DFT results

We ran SevenNet-0 (machine-learned potential) on ordered BiAl0.5Ga0.5O3 [#27] and found that its cell volume per atom is 14.2 Å³ per atom.
When neutral interstitial Sb in Y6Bi2Sb3Te [#12] (supercell of 36 atoms) is calculated with optPBE-vdW, the N(E) within ~0.4 eV of EF is 0.262 states/eV per atom.
We ran r2SCAN+D3(BJ) on a two-dimensional structure of ordered PtS0.5Te1.5 [#12] (thickness of 2 layers) and found that its valence band maximum below the vacuum level is 4.67 eV.
When an Al dopant on a Pt site in β-PtO2 [#58] (1 in every 8 substituted) is calculated with HSE06 (remark: doubtful), the net spin magnetization integrated over the cell is 0.000 Bohr magnetons and the highest spin moment of any atom is 0.000 Bohr magnetons.